Simulation summary

Formula; Case; Method; Remark; Result
pristine NiAl (110) facet; I atom (bonded to Si, and to Ni of the surface) of intact adsorbed SiI4, surface coverage 1.08 nm⁻²; PBEsol ΔSCF on r2SCAN+rVV10 geometries; "its lab check passed, but had no case like this; at best metastable, as a reacted form is lower"; core-level I 3d5/2 binding energy (from the Fermi level, calibrated to one measured line) 620.18 eV
clean Si(100)-p(2×2) with buckled dimers; "I atom (bonded to Si; one of 3 alike) of intact adsorbed SiI4, surface coverage 0.85 nm⁻²"; r2SCAN ΔSCF on r2SCAN+rVV10 geometries; "its lab check passed, but had no case like this; at best metastable, as a reacted form is lower; less sure, as electrons probably drifted into a level that the hole pulls down"; core-level I 3d5/2 binding energy (from the vacuum level of the adsorbate-free surface, calibrated to one measured line) 625.31 eV
hydroxylated (-111) surface of monoclinic HfO2 with 2.3 terminal and 2.3 bridging OH groups per nm²; "I atom (bonded to Hf of the surface; accepting an H bond from O) of reacted HfI4 (split into HfI3 (on Hf and O) and I (on Hf)), surface coverage 0.76 nm⁻²"; PBEsol ΔSCF on r2SCAN+rVV10 geometries; "its lab check passed, but had no case like this; other products may be lower"; core-level I 3d5/2 binding energy (from the vacuum level of the adsorbate-free surface, calibrated to one measured line) 623.50 eV
gaseous tin tetraiodide (SnI4); "I atom (bonded to Sn; one of 4 alike), free molecule"; PBEsol ΔSCF on r2SCAN+rVV10 geometries; -; "core-level I 3d5/2 binding energy (from the vacuum level, calibrated to one measured line) 626.36 eV; core-level I 3d5/2 binding-energy shift (relative to I bonded to H in gaseous HI) -1.20 eV"
pristine RuAl (110) facet; "I atom (bonded to Ti, and to 2 Ru of the surface; one of 3 alike) of intact adsorbed TiI4, surface coverage 1.00 nm⁻²"; PBEsol ΔSCF on r2SCAN+rVV10 geometries; "its lab check passed, but had no case like this; partly dissociated, with a bond stretched by over 18%; at best metastable, as a reacted form is lower"; core-level I 3d5/2 binding energy (from the Fermi level, calibrated to one measured line) 620.02 eV